| Formula | Space group | Theory | Average Te-site bond length (3 nearest neighbors) [Å] |
|---|---|---|---|
| NbSnTe4 | P2/m, no. 10 | PBE+D3(BJ) | 2.898 |
| MoReTe4 | Cm, no. 8 | rev-vdW-DF2 | 2.747 |
| InTe | C2/m | PBE+D3(BJ) | 2.910 |
| SnMoTe4 | P2/m | rev-vdW-DF2 | 2.888 |
| ScInTe2Se | P2/m | GGA-PBEsol | 2.944 |
| HfZrTi2Te8 | P2/m, no. 10 | r²SCAN+D3(BJ) | 2.827 |
| HfZr2TaTe8 | P2/m, no. 10 | PBE+D3(BJ) | 2.857 |
| MgInTe2I | P2/m, no. 10 | GGA-PBEsol | 2.857 |
| Zr2TiMoTe8 | P2/m, no. 10 | rev-vdW-DF2 | 2.830 |
| ZrGe2SiTe8 | C2/m, no. 12 | LDA | 2.854 |